DFT-PBEsol run on LaRh2 [P63/mmc], (10-10) surface, 9.3 Å film finished: work function = 2.8 eV